Task: estimate the r2SCAN on r2SCAN+rVV10 geometries result for an O atom (bonded to C, and to W of the surface) of intact adsorbed W(CO)6 on W(110) (clean surface) (surface coverage 0.88 nm⁻²) (remark: partly dissociated, with a bond stretched by over 18%; at best metastable, as a reacted form is lower).
Answer: Bader charge of O (ground state) -1.17 e, Bader charge of O (with the core hole, counting its charge) -0.77 e and adsorbate's gain of Bader electrons with the core hole (which overstates the charge transfer) 0.87

Q: What does HSE06 ΔSCF on r2SCAN geometries give for O on S's site next to Ta on Mo's site in 2H-MoS2 [P63/mmc] (2H polytype, at the measured lattice, charge -1, atom: O with 1 Ta at 2.06 Å and 2 Mo at 2.08 Å, part of the defect) (remark: such values missed their lab check)?
A: The core-level O 1s binding-energy shift (relative to O on S's site at charge 0) is -0.53 eV.

Q: What does r2SCAN+rVV10 give for Pca2₁ Hf₀.₅Zr₀.₅O₂ with 12.5% La on cation sites, compensated by vacancies on 3.12% of O sites (biaxially strained (+2%) (001) film, single Hf₁₄Zr₁₄La₄O₆₂ SQS, coherent polarization reversal, O-crossing path through Pbcm (cation planes traversed)) (remark: not checked against measurements; the polar phase is strongly distorted; includes an atom's hop to another site)?
A: The switching barrier is 168.0 meV per formula unit, the energy of the reversed state relative to the start, with the dopants left in place is 48.7 meV per formula unit and the spontaneous polarization (half the charge switched along c) is 77.0 μC/cm².

Task: estimate the r2SCAN result for an O atom (bonded to 2 In and 2 Ga; 2.77 Å from the defect) at an O vacancy holding two H (charge +2; as one H on metal and a hydroxyl; the missing O was bonded to 1 In and 2 Ga; nearest metals Ga at 1.9 Å, Ga at 2.2 Å, In at 2.8 Å, In at 3.4 Å and In at 3.5 Å) in amorphous InGaZnO_x (In/Ga/Zn molar ratio 3/1/1) (remark: such values missed their lab check; a learned potential made the glass).
Answer: quadrupole coupling C_Q of ¹⁷O 2.71 MHz and field-gradient asymmetry η 0.40

Q: What does r2SCAN on HSE06 geometries give for Mg on Si's site next to Ti on Si's site in 4H-SiC [P63mc] (4H polytype, charge 0, spin 1, on the quasi-cubic site of Si and the quasi-cubic site of Si, about C1 symmetry, nucleus: Si with 4 C at 1.84 to 1.88 Å, 3.78 Å from the atom with the most spin) (remark: the ground state is unsure)?
A: The net spin on the atom (in its Voronoi cell) is -0.002 electrons.

Q: What does harmonic transition-state theory on rev-vdW-DF2 give for the reaction OCFO* → CO2* + F* on Ir(100) (remark: this method missed its lab check on barriers; the saddle is mainly another motion than the bond's breaking)?
A: The log10 of the forward rate constant in s⁻¹ (200 °C) is 3.1, the log10 of the forward rate constant in s⁻¹ (300 °C) is 4.9, the log10 of the forward rate constant in s⁻¹ (400 °C) is 6.2 and the log10 of the backward rate constant in s⁻¹ (300 °C, per site at unit coverages) is 6.2.

Q: What does PBEsol at r2SCAN's lattice give for an O–Y defect pair (Oᵢ–Y_{Al}) in α-Al₂O₃ (charge +1, C1 symmetry, local vibrational mode: the only one, mainly a stretch of O-O) (remark: its lab check passed, but had no case like this)?
A: The harmonic wavenumber is 1096 cm-1.

Q: What does r2SCAN on r2SCAN+rVV10 geometries give for a Cl atom (bonded to Al, and to Ga of the surface) of intact adsorbed AlMe2Cl on bare GaAs(110) (coverage 0.74 per nm²)?
A: The Bader charge of Cl (ground state) is -0.77 e, the Bader charge of Cl (with the core hole, counting its charge) is -0.05 e and the adsorbate's gain of Bader electrons with the core hole (which overstates the charge transfer) is 0.24.

Task: estimate the r2SCAN ΔSCF on r2SCAN+rVV10 geometries result for a Cl atom (bonded to 3 Ta of the surface; one of 2 alike) of reacted BCl3 (split into BCl (on Ta) and 2 × Cl (on Ta)) on bare Ta(110) (coverage 0.81 per nm²) (remark: its lab check passed, but had no case like this; other products may be lower).
Answer: core-level Cl 2p3/2 binding energy (from the Fermi level, calibrated to one measured line) 199.62 eV

Task: estimate the LC-ωPBE-D3(BJ)/SMD//B3LYP-D4 result for the aqueous cleavage of the Ti-N bond of TiF3-NHTi(OH)3 (a cluster model of the oxidised surface of a nitride of Ti) by HF2⁻ (3 further explicit waters, etchant at 1 mol/L, a path on which the metal first binds the new group) (remark: this method missed its lab check; includes the metal's uptake of water; the metal may hold too few waters; forms with a further bridge, which can be much lower, were left out).
Answer: Gibbs energy of the reactant complex relative to the separated reactants (25 °C) -83.1 kJ/mol, Gibbs energy of the first transition state relative to the separated reactants (Ti-F forms and H transfer, 25 °C) -44.0 kJ/mol, Gibbs energy of the intermediate relative to the separated reactants (with the bond whole and a new group other than water on the metal, 25 °C) -112.9 kJ/mol, Gibbs energy of the second transition state relative to the separated reactants (Ti-N breaks, 25 °C) -55.4 kJ/mol and Gibbs energy of the product complex relative to the separated reactants (25 °C) -196.6 kJ/mol

Q: What does LC-ωPBE give for a Si dangling bond (backed by two Si and one Ge, a centre of the Pb family) near the interface of SiO2 on Si0.5Ge0.5(001) strained to Si (0.9 Å into the Si0.5Ge0.5 from interface 1, total charge 0, reaction: Si• + HF → Si-F + H) (remark: one path at one site in one model; the released atom ends up bonded, not free; an end point may not be fully relaxed; more than one step, with one saddle converged; not checked against measurements)?
A: The forward barrier is 1.36 eV.

Q: What does G0W0@ωB97X-D3(BJ)//ωB97X-D3(BJ) give for gaseous HiPr-amd (name: N,N'-diisopropylacetamidine) (remark: not checked against measurements)?
A: The binding energy of occupied level 19 (counted from the highest, with levels of like energy grouped) is 22.2 eV, the binding energy of occupied level 20 (counted from the highest, with levels of like energy grouped) is 23.2 eV, the binding energy of occupied level 21 (counted from the highest, with levels of like energy grouped) is 23.8 eV, the binding energy of occupied level 22 (counted from the highest, with levels of like energy grouped) is 24.8 eV, the binding energy of occupied level 23 (counted from the highest, with levels of like energy grouped) is 27.0 eV and the binding energy of occupied level 24 (counted from the highest, with levels of like energy grouped) is 29.2 eV.